Computed values

- low-density amorphous InGaZnO4 (4.75 g/cm³), In atom (bonded to 5 O; 3.13 Å from the defect) at interstitial H (charge -1; as a hydroxyl; nearest metals Ga at 2.3 Å, In at 2.6 Å, Zn at 3.0 Å, Ga at 3.1 Å and In at 3.1 Å): LAK on r²SCAN geometries (remark: such values missed their lab check, which had only other elements; a learned potential made the glass; metals trap two of the electrons, and in HSE06 such forms are almost never as stable as charge +1) ¹¹⁵In C_Q 203 MHz